Computed values

formula & symmetry & case & method & remark & result \\
\hline
WSi$_{2}$ & I4/mmm & tungsten-site osmium & r²SCAN & not checked against measurements; may not be converged with the cell's size & solution energy (against bulk Os and bulk W) 0.74 eV \\
clean Si(100)-p(2×2) buckled-dimer surface after addition of 5.1 H atoms per nm² & - & recoil ejection of H from the surface, H knocked outward at 0° to the surface normal, no atom higher, 1 H-Si bond to the substrate, 1.18 nm² supercell at 0 K & r²SCAN molecular dynamics & this method missed its lab check on differences between elements' cohesive energies & threshold recoil energy 3.61 eV; ratio of the threshold recoil energy to the frozen-atom removal energy 1.03 \\
Bi_1 on clean MgO(100) & - & - & HSE06//r²SCAN+rVV10 & the same calculation in r2SCAN+rVV10 missed its lab check on barriers; assumes that the spin changes freely along the path & hopping diffusion barrier in the easiest direction 0.056 eV \\
α-Al2O3 & R-3c & Sc on Al's site, in its lowest form at each charge & DD-r²SCAN & not checked against measurements & relaxation volume (charge +1, Fermi level at the valence band top) 9.7 Å³; relaxation volume (charge +1, Fermi level at the conduction band bottom) 17.8 Å³ \\
Ge(100)-p(2×2) (clean, buckled dimers) & - & C atom (bonded to H and 2 C, and to Ge of the surface) of intact adsorbed MgCp2, surface concentration Γ = 0.78 nm⁻² & r²SCAN on r²SCAN+rVV10 geometries & partly dissociated, with a bond stretched by over 18% & Bader charge of C (ground state) -0.24 e; Bader charge of C (with the core hole, counting its charge) -1.25 e; adsorbate's gain of Bader electrons with the core hole (which overstates the charge transfer) 0.39 \\
H_i near the interfaces of HfO$_{2}$ with a SiO$_{2}$ interlayer on Si(110) & - & 6.5 Å into the Si from interface 1, the upper (110) face of Si against SiO2, bonded to 2 Si at charge +1, bonded to 1 Si at charge -1, Fermi level at the VBM of Si, against H2 molecules & HSE06 & one site in one model; not checked against measurements & formation energy (charge +1) 0.86 eV; formation energy (charge 0) 1.84 eV; formation energy (charge -1) 2.43 eV \\
bixbyite In$_{2}$O$_{3}$ & - & complex of indium-site zirconium and indium-site zinc, charge +1, spin 1/2, on the In site with 6 O at a mean 2.19 Å and the In site with 6 O at a mean 2.19 Å, about C1 symmetry, nucleus: Zr with 6 O at 2.06 to 2.19 Å, part of the defect, 6.17 Å from the atom with the most spin & PBEsol on HSE06 geometries & the isotropic part lacks core polarization & axial ⁹¹Zr hyperfine coupling b (A∥ = a + 2b) -0.21 MHz \\
the reaction Co(acac)2* → Co(acac)* + acac* on Al/Co-terminated CoAl(110) & - & acac: acetylacetonate & rev-vdW-DF2 & - & Co-O distance in the transition state (breaking bond) 2.75 Å; magnitude of the transition state's imaginary frequency (rigid slab) 63 cm-1; net Bader charge on the adsorbate in the transition state -2.53 e; zero-point correction to the forward barrier -0.07 eV \\